With r2SCAN+rVV10, we obtain for Tl2Ce2MnS6 (C2/m) a size of the spin moment per cerium atom with spin-orbit interaction included of 0.15 μ_B, a size of the spin moment per manganese atom with spin-orbit interaction included of 4.29 μ_B and a total spin magnetic moment with spin-orbit coupling of 4.99 μB per formula unit.